DFT results

Formula & Symmetry & Case & Functional & Remark & Result \\
\hline
L12 TiPt3 & Pm-3m & +1.2% biaxial strain in the (001) plane & r2SCAN & - & density of states within about 0.2 eV of the Fermi level 0.360 states/eV per atom; mean Fermi velocity 2.856 10⁵ m/s; energy relative to the unstrained cell 4.440 meV/atom; mean in-plane stress, positive in tension 4.029 GPa \\
FeBr2 (iron(II) bromide) & - & two-dimensional crystal & MACE-MPA-0 (machine-learned potential) & without LO-TO splitting & highest zone-center phonon frequency 199 cm-1 \\
orthorhombic AgMo & Cmmm & sheared by +0.75% between the [010] and [100] axes & PBEsol & - & mean distance to the nearest neighbour 2.622 Å; shortest distance from Mo to its first shell of neighbours 2.622 Å; longest distance from Mo to its first shell of neighbours 3.346 Å \\
PtCo6CuAl8 & Pmmm & - & SevenNet-l3i5 (machine-learned potential) & - & shear modulus (Hill average) 60.43 GPa; Young's modulus (Hill average) 162.9 GPa \\
orthorhombic Cd2MgTe3 & Cmc21 & - & PBEsol & without LO-TO splitting & highest zone-center phonon frequency 255 cm-1 \\
monoclinic In3P2As & Cm & ordered Cm structure with 39% unlike-atom pairs & rSCAN & doubtful: it includes the strain energy of another functional's geometry & energy relative to the Cm order with 50% unlike pairs 1.464 meV/atom \\
α-PbO2-type SnO2 & Pbcn & - & PBEsol & - & lowest optical phonon at the zone centre (negative if imaginary) 135.5 cm⁻¹ \\
cubic AuLi3O & Pm-3m & - & PBEsol & - & volume 11.9 Å³/atom \\